1. ZB AsGa, Os_Ga, charge 0, spin 1/2, about C3v symmetry, nucleus: Ga with 4 As at 2.45 Å, 8.09 Å from the atom with the most spin, mean of 3 alike: HSE06 (remark: sensitive to the k-mesh; the isotropic part lacks core polarization) isotropic ⁶⁹Ga hyperfine coupling a 32.1 MHz, axial ⁶⁹Ga hyperfine coupling b (A∥ = a + 2b) 0.95 MHz
2. β-Ga2O3 [C2/m], Li_Ga-Ti_Ga, charge 0, spin 1/2, on the Ga site with 4 O at a mean 1.84 Å and the Ga site with 6 O at a mean 2.00 Å, about C1 symmetry, nucleus: Ga with 4 O at 1.83 to 1.86 Å, 3.31 Å from the atom with the most spin: DD-PBE0 on HSE06 geometries (remark: the isotropic part lacks core polarization) isotropic ⁶⁹Ga hyperfine coupling a -14.7 MHz, axial ⁶⁹Ga hyperfine coupling b (A∥ = a + 2b) 0.50 MHz